{"formula": "4H-SiC", "sg": "P63mc", "case": "Sc-Ti pair (Sc_Si–Ti_Si), 4H polytype, charge 0, spin 1/2, on the quasi-cubic site of Si and the quasi-cubic site of Si, about C1 symmetry, nucleus: Sc with 4 C at 2.08 to 2.17 Å, part of the defect, 2.17 Å from the atom with the most spin", "xc": "DD-PBE0 on HSE06 geometries", "remark": "not checked against measurements", "quadrupole coupling eQVzz/h of ⁴⁵Sc [MHz]": -15.6}
{"formula": "zinc-blende GaP", "sg": "F-43m", "case": "N on P's site next to S on P's site, charge 0, spin 1/2, about Cs symmetry, nucleus: S with 4 Ga at 2.40 to 2.59 Å, part of the defect, 2.59 Å from the atom with the most spin", "xc": "HSE06", "remark": "this charge is never the stable one; the isotropic part lacks core polarization", "isotropic ³³S hyperfine coupling a [MHz]": 86.3, "axial ³³S hyperfine coupling b (A∥ = a + 2b) [MHz]": 2.39}